formula & symmetry & system & functional & result \\
\hline
TaCoGe & P4/nmm & +0.75% uniaxial strain along [001] & r2SCAN & average DOS within approximately ±0.2 eV of the Fermi level 0.379 states/eV per atom; E$_{strained}$ − E$_{unstrained}$ 0.729 meV per atom; σ (uniaxial, tension positive) 2.236 GPa \\
Mg$_{2}$Y$_{3}$Sc & P4/mmm & - & PBEsol & average DOS within approximately ±0.2 eV of the Fermi level 1.455 states/eV per atom; polycrystalline shear modulus in the Voigt-Reuss-Hill approximation 20.50 GPa; VRH-averaged elastic modulus E 53.14 GPa; c$_{11}$ 63.19 GPa; c$_{12}$ 33.01 GPa; c$_{13}$ 39.45 GPa \\
CoCuIn$_{3}$ & P3m1 & +3% biaxial strain in the (11-20) plane & r2SCAN & average DOS within approximately ±0.2 eV of the Fermi level 0.367 states/eV per atom; Drude ħω_p (rms average over x, y and z) 4.184 eV; orientation-averaged ρλ product 17.68 10⁻¹⁶ Ω m²; E$_{strained}$ − E$_{unstrained}$ 16.47 meV per atom; mean in-plane stress σ$_{∥}$ (positive = tensile) 4.564 GPa \\
Pt$_{3}$GeSi$_{2}$ & Cm & on the lattice of Pt3PdSi2 & HSE06 & average DOS within approximately ±0.2 eV of the Fermi level 0.284 states/eV per atom \\
1T-NbTe2 & P-3m1 & -1% uniaxial strain along [1-100] & rev-vdW-DF2 & average DOS within approximately ±0.2 eV of the Fermi level 0.691 states/eV per atom; Fermi velocity averaged over the Fermi surface 4.209 10⁵ m/s; E$_{strained}$ − E$_{unstrained}$ 0.735 meV per atom; σ (uniaxial, tension positive) -0.878 GPa \\
Mg3Ga & I4/mmm & - & PBEsol+SOC & average DOS within approximately ±0.2 eV of the Fermi level 0.408 states/eV per atom \\
In$_{3}$Te$_{4}$ & R$\bar{3}$m & +0.5% biaxial strain in the (0001) plane & rVV10 & average DOS within approximately ±0.2 eV of the Fermi level 0.285 states/eV per atom; E$_{strained}$ − E$_{unstrained}$ 0.294 meV per atom; mean in-plane stress σ$_{∥}$ (positive = tensile) 0.298 GPa \\
CGe$_{5}$Si$_{2}$ & Pmm2 & - & PBEsol & average DOS within approximately ±0.2 eV of the Fermi level 0.075 states/eV per atom \\
MnP-type VS & - & - & LDA & average DOS within approximately ±0.2 eV of the Fermi level 0.898 states/eV per atom \\
ScGe$_{2}$ & Cmcm & +1% biaxial strain in the (001) plane & r2SCAN & average DOS within approximately ±0.2 eV of the Fermi level 0.397 states/eV per atom; E$_{strained}$ − E$_{unstrained}$ 1.740 meV per atom; mean in-plane stress σ$_{∥}$ (positive = tensile) 1.495 GPa \\
Mo2TaVC2 & Cm & - & PBEsol & average DOS within approximately ±0.2 eV of the Fermi level 0.652 states/eV per atom; polycrystalline shear modulus in the Voigt-Reuss-Hill approximation 67.33 GPa; VRH-averaged elastic modulus E 185.8 GPa; Drude ħω_p (rms average over x, y and z) 4.473 eV; orientation-averaged ρλ product 10.23 10⁻¹⁶ Ω m²; Hill-averaged Poisson ratio 0.380 \\
VAl$_{2}$ & Cmmm & - & r2SCAN & average DOS within approximately ±0.2 eV of the Fermi level 0.635 states/eV per atom; Drude ħω_p (rms average over x, y and z) 3.839 eV; orientation-averaged ρλ product 11.94 10⁻¹⁶ Ω m² \\